1. Pt₃IrO₈ (No. 186): r2SCAN shifted to the HSE06 gap theoretical offset of the absorption onset above the band gap 0.02 eV, photon energy hν at the 10 per micron onset of direct absorption 1.51 eV, absorption coefficient at 589 nm from direct transitions 16 per μm, ideal solar cell efficiency for a 0.5 μm thick absorber with direct absorption only 30.8 %